First-principles data

Cu4 In3 Sb1 [Cmmm] by PET-OMat-S (machine-learned potential) → lowest optical phonon at the zone centre (negative if imaginary) -40.74 cm⁻¹
S6 Sn2 Ti1 [P-31m] by optPBE-vdW → lowest optical phonon at the zone centre (negative if imaginary) -85.82 cm⁻¹
Au3 Ni5 Sn4 Zr4 [P-43m] by PET-OMat-S (machine-learned potential) → lowest optical phonon at the zone centre (negative if imaginary) -42.37 cm⁻¹
Cd1 Hg1 Te4 Zn2 [Cm] by Stillinger-Weber (force field) → lowest optical phonon at the zone centre (negative if imaginary) 47.04 cm⁻¹
Na2 Sb1 Sc1 Te4 [P2/m] by PET-OMat-S (machine-learned potential) → lowest optical phonon at the zone centre (negative if imaginary) 43.76 cm⁻¹
Hf2VIn [P4/mmm] by MACE-MPA-0 (machine-learned potential) → lowest optical phonon at the zone centre (negative if imaginary) 72.05 cm⁻¹
EuMg5 [P6/mmm] by HSE06 hybrid DFT → lowest optical phonon at the zone centre (negative if imaginary) 55.78 cm⁻¹
Re5FeCo4 [P4/mmm] by SevenNet-l3i5 (machine-learned potential) → lowest optical phonon at the zone centre (negative if imaginary) 50.39 cm⁻¹